First-principles data

[r²SCAN on r²SCAN+rVV10 geometries] a free-standing (100) film of 6 cation layers cut from polar orthorhombic (Pca21) HfO2, polar axis c, with 1 H2O taken up on each face per 25 Å² cell (remark: the same calculation in r2SCAN+rVV10 missed its lab check; the bare film is only metastable): energy change from the bare film (per H2O taken up, negative if favorable) = -1.990 eV
[r²SCAN on r²SCAN+rVV10 geometries] unsupported (011) nanosheet comprising 8 cationic layers of orthorhombic Pca21-ZrO2, c as the polar axis, 1 surface oxygen exchanged one-for-one for NH on each side per 38 Å² cell (remark: not checked against measurements; includes the effect of the field from its faces' net charge; the bare film is only metastable; it may have no barrier to the lower form; only metastable): energy change from the bare film (per O replaced by NH, taking up NH3 and giving off H2O, negative if favorable) = 1.144 eV